Computed values

WN in P63/mmc by RPA@r²SCAN => structural energy difference relative to the Cm form 148.0 meV/atom